Computed values

Task: estimate the r²SCAN+rVV10 result for SbB3O6 (P212121).
Answer: density 3.15 g cm⁻³, formation energy ΔEcp relative to the most competing phases 70 meV/atom and E_coh per atom 6.13 eV/atom

Task: estimate the HSE06 result for KTaW3O12 (R-3).
Answer: density 5.84 g cm⁻³ and formation energy ΔEcp relative to the most competing phases 10 meV/atom

Experiment gives LaAs (Fm-3m) a cohesive energy of 1039 kJ/mol (heats of formation).
Task: estimate the r²SCAN+rVV10 result for rock-salt LaAs (Fm-3m).
Answer: density 6.03 g cm⁻³, E_coh per atom 5.48 eV/atom and electronic DOS g(EF) 0.02 per eV per atom

Q: What does r²SCAN+rVV10 give for Cs2ZnTe2 (Pccm)?
A: The density is 4.66 g cm⁻³, the formation energy ΔEcp relative to the most competing phases is 10 meV/atom and the E_coh per atom is 2.72 eV/atom.

Q: What does r²SCAN give for Ir2AgP2Cl (P4/nmm)?
A: The density is 8.19 g cm⁻³.

Task: estimate the r²SCAN result for KAg3Zn2Cl8 (P2_1/m).
Answer: density 3.51 g cm⁻³, formation energy ΔEcp relative to the most competing phases 11 meV/atom and E_coh per atom 2.80 eV/atom

Q: What does r²SCAN+rVV10 give for AgCdAlTe3 (Cm)?
A: The density is 5.50 g cm⁻³, the formation energy ΔEcp relative to the most competing phases is 20 meV/atom and the E_coh per atom is 3.04 eV/atom.

Q: What does r²SCAN+rVV10 give for Sn4Se7 (R-3)?
A: The density is 5.76 g cm⁻³, the formation energy ΔEcp relative to the most competing phases is 34 meV/atom, the E_coh per atom is 3.40 eV/atom and the electronic DOS g(EF) is 0.29 per eV per atom.

Task: estimate the r²SCAN+rVV10 result for Bi12SbO20 (I23).
Answer: density 9.19 g cm⁻³ and E_coh per atom 4.07 eV/atom

Q: What does SCAN give for Nd4SnBiON (Pmn2_1)?
A: The density is 7.04 g cm⁻³ and the electronic DOS g(EF) is 0.17 per eV per atom.

Q: What does r²SCAN give for Ti3Nb2Ru2 (R-3m)?
A: The density is 8.05 g cm⁻³, the formation energy ΔEcp relative to the most competing phases is 32 meV/atom, the E_coh per atom is 6.10 eV/atom and the electronic DOS g(EF) is 0.61 per eV per atom.

Task: estimate the PBEsol result for Zr3Si2C2 (P-3m1).
Answer: density 5.42 g cm⁻³, formation energy ΔEcp relative to the most competing phases 189 meV/atom and electronic DOS g(EF) 0.24 per eV per atom

Task: estimate the r²SCAN result for Ni2PtTe2 (P21/m).
Answer: density 10.01 g cm⁻³, formation energy ΔEcp relative to the most competing phases 107 meV/atom, E_coh per atom 4.06 eV/atom and electronic DOS g(EF) 0.56 per eV per atom

Task: estimate the r²SCAN result for La2Sn3Bi5 (Cmmm).
Answer: density 9.08 g cm⁻³, formation energy ΔEcp relative to the most competing phases 109 meV/atom, E_coh per atom 3.32 eV/atom and electronic DOS g(EF) 0.52 per eV per atom

Task: estimate the r²SCAN result for Fe2P-type Pt2Ge (P-62m).
Answer: density 16.55 g cm⁻³, formation energy ΔEcp relative to the most competing phases 69 meV/atom, E_coh per atom 5.42 eV/atom and electronic DOS g(EF) 0.19 per eV per atom

Task: estimate the r²SCAN result for BaTm2O4 (Cmcm).
Answer: density 8.46 g cm⁻³ and formation energy ΔEcp relative to the most competing phases 46 meV/atom

Experiment gives Al (Fm-3m) a density of 2.7 g/cm³ (cast) and a cohesive energy of 3.34 eV per atom (0 K).
Q: What does r²SCAN give for Al (P-3m1)?
A: The density is 2.75 g cm⁻³, the formation energy ΔEcp relative to the most competing phases is 55 meV/atom, the E_coh per atom is 3.54 eV/atom and the electronic DOS g(EF) is 0.37 per eV per atom.

Q: What does r²SCAN+D4 give for Pt5Te6 (R-3m)?
A: The density is 11.15 g cm⁻³, the formation energy ΔEcp relative to the most competing phases is 0 meV/atom and the electronic DOS g(EF) is 0.35 per eV per atom.

Task: estimate the r²SCAN result for Sc6Ni15Si7 (R-3m).
Answer: density 6.14 g cm⁻³, formation energy ΔEcp relative to the most competing phases 40 meV/atom, E_coh per atom 5.26 eV/atom and electronic DOS g(EF) 0.66 per eV per atom

Q: What does r²SCAN give for Al6CON4 (P2_1)?
A: The density is 3.20 g cm⁻³, the formation energy ΔEcp relative to the most competing phases is 32 meV/atom and the E_coh per atom is 5.82 eV/atom.

In the lab, TiO2 (phase not stated) shows a cohesive energy of 6.45 eV per atom (heats of formation). In the lab, TiO2 (rutile, P42/mnm) shows a density of 4.2 g/cm³ (specific gravity).
Q: What does r²SCAN give for TiO2 (P321)?
A: The density is 4.32 g cm⁻³, the formation energy ΔEcp relative to the most competing phases is 37 meV/atom and the E_coh per atom is 6.74 eV/atom.

Experimentally, PdAl3 (phase not stated) has a density of 4.583 g/cm³ (X-ray).
Task: estimate the PBEsol result for PdAl3 (Cmcm).
Answer: density 4.94 g cm⁻³, formation energy ΔEcp relative to the most competing phases 35 meV/atom and electronic DOS g(EF) 0.30 per eV per atom

Q: What does r²SCAN give for In3Zr8N9 (R-3m)?
A: The density is 6.92 g cm⁻³, the E_coh per atom is 6.36 eV/atom and the electronic DOS g(EF) is 0.302 per eV per atom.

Q: What does r²SCAN give for Ti3Ta2Re4Pd (P4/mmm)?
A: The density is 14.47 g cm⁻³, the formation energy ΔEcp relative to the most competing phases is 33 meV/atom, the E_coh per atom is 6.94 eV/atom and the electronic DOS g(EF) is 0.49 per eV per atom.

Q: What does r²SCAN give for Al7IrW12O48 (P1)?
A: The density is 5.26 g cm⁻³, the formation energy ΔEcp relative to the most competing phases is 27 meV/atom and the E_coh per atom is 6.37 eV/atom.

Task: estimate the r²SCAN result for ScIrGa (Pnma).
Answer: density 10.02 g cm⁻³, formation energy ΔEcp relative to the most competing phases 10 meV/atom, E_coh per atom 5.60 eV/atom and electronic DOS g(EF) 0.50 per eV per atom

Q: What does r²SCAN give for Mg3Co6IrZnP6 (R-3m)?
A: The density is 6.95 g cm⁻³, the formation energy ΔEcp relative to the most competing phases is 46 meV/atom, the E_coh per atom is 4.22 eV/atom and the electronic DOS g(EF) is 0.33 per eV per atom.

Q: What does r²SCAN give for LaFeOsSi2 (I-4m2) (non-spin-polarized)?
A: The density is 8.52 g cm⁻³, the E_coh per atom is 5.78 eV/atom and the electronic DOS g(EF) is 0.503 per eV per atom.

Task: estimate the r²SCAN result for BaLaAu3 (Cmcm).
Answer: density 10.16 g cm⁻³, formation energy ΔEcp relative to the most competing phases 1 meV/atom, E_coh per atom 4.10 eV/atom and electronic DOS g(EF) 0.52 per eV per atom

Task: estimate the r²SCAN result for Zr3Ru2Ag2 (I4/mmm).
Answer: density 9.00 g cm⁻³, formation energy ΔEcp relative to the most competing phases 57 meV/atom, E_coh per atom 5.45 eV/atom and electronic DOS g(EF) 0.48 per eV per atom

Task: estimate the r²SCAN result for KSr2Ir6Si2As4 (I4/mmm).
Answer: density 9.55 g cm⁻³, formation energy ΔEcp relative to the most competing phases 60 meV/atom, E_coh per atom 5.23 eV/atom and electronic DOS g(EF) 0.36 per eV per atom

Q: What does PBEsol give for GeTa2O6 (C2/c)?
A: The density is 7.70 g cm⁻³ and the formation energy ΔEcp relative to the most competing phases is 11 meV/atom.